According to PBE0-D3(BJ) on r²SCAN+rVV10 geometries, one CO2 molecule in SiO2 (amorphous, ordinary density, from bond switching) (remark: not checked against measurements; the glass is a bond-switching model) has an energy barrier for permeation from the gas phase to the highest saddle point on the most favourable path through the glass, median across 5 simulation cells of 0.75 eV and an overall diffusion barrier along the optimal minimum-energy path (MEP) through the glass, referenced to the lowest-energy site (5-cell median) of 1.16 eV.
At the r²SCAN+rVV10 level, one N2 molecule in Si27C18O45H54 supercell representing low-k OSG (SiCOH) with 2 terminal methyls per 3 Si (bottleneck geometry for a single cell: centre to nearest atom of the empty glass 2 Å, shortest guest–glass separation N···H 2.61 Å) (remark: not checked against measurements; the glass is a bond-switching model; the top is approximate, as no saddle converged) shows an activation energy of permeability (peak of the lowest-barrier path across the glass, gas-phase reference) of 0.03 eV, a migration barrier from the lowest-energy site to the highest saddle point on the most favorable path through the glass of 0.30 eV and a ΔZPE (permeation barrier) of 0.03 eV.